Computed values

[PBEsol+DMFT at 600 K with a fixed double counting] Mn6FeZnN2 [P4/mmm]: spectral weight on magnetic ions normalised to the total at the poorer edge of the DMFT energy gap, assigned 0 if there is no gap or a broad band sets it = 0.00 %, mean long-time local moment on manganese in dynamical mean-field theory = 3.13 Bohr magnetons
[HSE06] Tl2TeBr4 [I4/mmm]: theoretical energy band gap = 2.2 eV